Calculated properties

methylated amorphous SiO2 (a model of SiOCH), with 2.8 Si-CH3 and 1.4 OH per nm², reaction O-[C3H9Si]* + TaCl5 → O-TaCl4* + [C3H9Si]Cl at a full inhibitor layer of (dimethylamino)trimethylsilane (bound by SiMe3(NMe2) + H* → SiC3H9* + C2H7N; 0.7 per nm²), 1.45 nm² cell by r²SCAN+rVV10 (remark: one patch of a glass that a learned potential made; the slab may have a lower form) -> atoms-in-molecules (AIM) charge of the reacting O atom at the transition state -1.52 e, atoms-in-molecules (AIM) charge of the reacting Si atom at the transition state 2.86 e, atoms-in-molecules (AIM) charge of the reacting Ta atom at the transition state 2.67 e, atoms-in-molecules (AIM) charge of the reacting Cl atom at the transition state -0.62 e